Simulation summary

Within r2SCAN+rVV10, Nb₅B₆(010) [Cmmm] on a VB(001) [Cmcm] substrate is found to have a work of separation W_sep of 4.65 J/m2, a closest atomic contact across the interface of 2.17 Å and a ΔΦ (Nb₅B₆ relative to VB) of 0.301 eV. Fd-3m MgAl2O4(110) on Pm-3m CsCl(110) was studied in r2SCAN+rVV10, where its work of separation W_sep equals 0.564 J/m2, its closest atomic contact across the interface equals 2.39 Å and its interface dipole (ID) equals 1.55 eV. R-3m Pt3Te4(0001) on Pm-3m CoGa(111) was studied in r2SCAN+rVV10, where its work of separation W_sep equals 2.31 J/m2, its closest atomic contact across the interface equals 2.65 Å and its ΔΦ (Pt₃Te₄ relative to CoGa) equals 0.258 eV. Ag₂ZnSnS₄(103) [I4̄2m] on a MgB₉N(011̄5) [R3̄m] substrate was studied in r2SCAN+rVV10, where its work of separation W_sep equals 2.58 J/m2, its closest atomic contact across the interface equals 1.85 Å and its interface dipole (ID) equals 0.770 eV. Pnma PdSi(101) on Pnma TiSi(001), fit 2 was studied in r2SCAN+rVV10, where its work of separation W_sep equals 2.56 J/m2, its closest atomic contact across the interface equals 2.34 Å and its ΔΦ (PdSi relative to TiSi) equals 0.889 eV. Within r2SCAN+rVV10, P-3m1 PtTe2(0001) on Fm-3m ZrO2(111) (remark: this method failed a lab check: work of separation) is found to have a work of separation W_sep of 0.331 J/m2. Within r2SCAN+rVV10, TiSi₂(010) [Fddd] on a C(100) [Fd3̄m] substrate (remark: this method failed a lab check: work of separation) is found to have a work of separation W_sep of 3.31 J/m2. Within r2SCAN+rVV10, Immm Na2PtO2(011) on R-3 CaSnF6(11-20), fit 2 is found to have a work of separation W_sep of 0.791 J/m2, a closest atomic contact across the interface of 2.03 Å and an interface dipole (ID) of -1.68 eV.